C$_4$H$_{15}$B$_{11}$Br$_6$Pb (space group P$\bar{1}$, triclinic) by r²SCAN+D3(BJ) => atomic volume 13.6 Å³/atom
PbZrN$_2$ (space group R$\bar{3}$m, rhombohedral) by HISS => calculated E$_{gap}$ 0.64 eV
ordered Cs$_{0.5}$Rb$_{0.5}$F$_2$ (space group I4$_1$/amd, tetragonal) by DFT-HSE06 => reciprocal of the direction-averaged inverse hole effective mass 0.834 mₑ
MnIr$_2$Ga (space group Fm$\bar{3}$m, cubic) by MS-PBEl => magnetic moment 1.01 μB/atom
BaScRhO6 (space group P312) by DFT (LDA) => magnetic moment 0.00 μB/atom
Ni2CuIn (space group Fm-3m) by DFT-r2SCAN => formation energy per atom -0.04 eV atom⁻¹
Na$_2$IrF$_6$ (disodium hexafluoroiridate) (space group P$\bar{3}$1m, trigonal), at 2.5 GPa by DFT-PBEsol => atomic volume 12.8 Å³/atom
FeMoB$_2$ (space group Amm2, orthorhombic) by DFT-r2SCAN => atomic volume 9.4 Å³/atom
CoAgCu$_2$ (space group P2/m, monoclinic) by DFT-PBEsol => magnetic moment 0.35 μB/atom
Sc$_3$Ga$_2$Al$_2$N$_7$ (space group R3m, rhombohedral), +1.2% uniaxial strain along [11-20] by DFT-r2SCAN => reciprocal of the direction-averaged inverse hole effective mass 0.582 mₑ, strain-induced change in total energy 1.675 meV per atom, uniaxial tensile stress (negative in compression) 4.454 GPa
PdSn$_3$Bi$_3$ (space group I4mm, tetragonal) by DFT-PBEsol => formation energy per atom -0.08 eV atom⁻¹
YTeSe$_2$O (space group P4/nmm, tetragonal) by DFT-PBEsol => atomic volume 21.6 Å³/atom